{"compound": "ZnBeO₂", "space_group": "Pna2₁, orthorhombic", "method": "a search for surface states (r2SCAN)", "remark": "may differ on a face or cut of like energy", "surface band gap (semilocal DFT) [eV]": 3.29}
{"compound": "chalcopyrite BeGeAs₂", "method": "a search for surface states (r2SCAN)", "remark": "may differ on a face or cut of like energy", "surface band gap (semilocal DFT) [eV]": 0.45}
{"compound": "Tb2C2Te", "space_group": "C2/c", "method": "a search for surface states (r2SCAN, from the crystal's gap and with no slab)", "remark": "with no slab calculated; 4f levels left out", "surface band gap (semilocal DFT) [eV]": 0.00}
{"compound": "FeSi-type RuGe", "method": "a search for surface states (r2SCAN)", "remark": "may differ on a face or cut of like energy", "surface band gap (semilocal DFT) [eV]": 0.00}